DFT results

LiSr2BiTe (P63/mmc, no. 194) was studied in r²SCAN+rVV10, where its formation energy per atom equals -1.41 eV/atom. Within r2SCAN, Ta3Ni11H2Te2 (I4/mmm, no. 139) (nonmagnetic calculation) is found to have a D_calc of 10.24 g/cc, a cohesive energy per atom of 4.89 eV/atom and a DOS at E_F of 0.557 per eV per atom. Within r²SCAN+rVV10, Hg2Tl7 (P-3m1, no. 164) is found to have an elongation of the equilibrium morphology of 1, a Wulff shape flatness of 1.03, a Wulff-shape surface energy Σγ_hkl A_hkl/ΣA_hkl of 0.50 J/m², an E_f of a 5 nm nanoparticle of 0.105 eV/atom, a degree of sphericity of the equilibrium crystal habit of 0.97 and an A({0001})/A_total from the Wulff construction of 1 %. Within r²SCAN+rVV10, Cu2NiReTe4 (Fmm2, no. 42) is found to have a mean atomic volume of 23.3 Å³/atom. Within r²SCAN+rVV10, SrPb2S3 (C2/m, no. 12) is found to have a total magnetic moment per atom of 0.00 μ_B/atom. Zn(NH2)F (P212121, no. 19) was studied in HSE06, where its mean atomic volume equals 11.7 Å³/atom. Within r2SCAN, the (001) surface of TaO2 (I41/a) is found to have an E_vac − E_VBM of 4.52 eV. BiMgO(PO4) (P21/c, no. 14) was studied in HSE06, where its computed E_g (direct) equals 5.47 eV and its bandgap calculated with spin–orbit coupling (SOC) equals 4.77 eV. Zr3GeO8 (I-42m) was studied in PBEsol, where its bulk modulus B_0 equals 215 GPa. BaSnAs2 (C2/c) (no spin) was studied in r2SCAN, where its D_calc equals 5.27 g/cc and its cohesive energy per atom equals 3.52 eV/atom. A (100)-oriented surface of La3GaO (Pm-3m, no. 221) was studied in r2SCAN, where its γ_surf equals 0.85 J/m². Within r2SCAN, ordered PtIn0.5Ga0.5 (P21/m, no. 11) is found to have a rigidity modulus of 41 GPa and an E of 112 GPa. TaNb2N3 (P63/mmc, no. 194) was studied in r2SCAN, where its computed band-gap energy equals 0.00 eV. Zr2Ti3Si4 (P41212, no. 92) was studied in r2SCAN, where its D_calc equals 4.99 g/cc, its energy above the convex hull of competing phases equals -79 meV per atom, its cohesive energy per atom equals 5.86 eV/atom and its DOS at E_F equals 0.58 per eV per atom. Zr3Pd6In (P4/mmm) was studied in r2SCAN, where its formation energy per atom equals -0.74 eV/atom. Ga5Al3GeO14 (Cm) was studied in r2SCAN, where its D_calc equals 5.12 g/cc. Within r²SCAN+rVV10, RbIr4Al3Sb (P4/nmm, no. 129) (remark: with spin-orbit coupling) is found to have an energy above the convex hull of competing phases of 33 meV per atom. Within r2SCAN, BiGaO3 (Pcca, no. 54) is found to have a mean atomic volume of 13.9 Å³/atom. Within r²SCAN+rVV10, a (10-14)-oriented surface of CsBiTe2 (R-3m, no. 166) is found to have a γ_surf of 0.26 J/m². Within r²SCAN+rVV10, SO3 (sulfur trioxide) (P21/c, no. 14) is found to have a total magnetic moment per atom of 0.00 μ_B/atom. Within r2SCAN, CuBe3AlO5 (R3m, no. 160) is found to have a formation energy per atom of -2.69 eV/atom. The (001) surface of CoAg6Al2 (I4/mmm) was studied in r2SCAN, where its vacuum work function equals 4.08 eV. A neutral O vacancy in Li2NiO3 (C2/m, no. 12) (O-rich chemical potentials) was studied in r²SCAN+U, where its defect formation energy equals 1.71 eV. ScGeTe3 (P-31m, no. 162) was studied in r2SCAN, where its mean atomic volume equals 32.7 Å³/atom. Within HSE06, Cu3Ga5Sb2S6 (I-43m, no. 217) is found to have a computed E_g (direct) of 1.80 eV and a bandgap calculated with spin–orbit coupling (SOC) of 1.71 eV. CrNb4V2SiO20 (P2) was studied in r²SCAN+rVV10, where its rigidity modulus equals 53 GPa and its E equals 120 GPa. Within r²SCAN+rVV10, PoO(TeO3) (C2/c, no. 15) is found to have a total magnetic moment per atom of 0.00 μ_B/atom. Within r2SCAN, LaZn3As3 (P-3m1) is found to have a D_calc of 5.90 g/cc, an energy above the convex hull of competing phases of 52 meV per atom, a cohesive energy per atom of 3.09 eV/atom and a DOS at E_F of 0.18 per eV per atom. Within r²SCAN+rVV10, Rb2GaTaSe3S2 (C2, no. 5) is found to have a mean atomic volume of 29.5 Å³/atom. Within r2SCAN, Sc17Co15 (Fm-3m, no. 225) is found to have a maximum local magnetic moment of 1.19 Bohr magnetons, a magnetization of 0.07 T and an unsigned degree of spin polarisation at E_F of 9 %. The (10-11) surface of Be3BN3 (R3m) was studied in r2SCAN, where its γ_surf equals 1.23 J/m². Within r2SCAN, Ti2BO (Cmcm) is found to have a rigidity modulus of 160 GPa and an E of 385 GPa.